First-principles data

1. In5Bi3 in I4/mcm: DFT (LDA) G 9 GPa, tensile modulus 26 GPa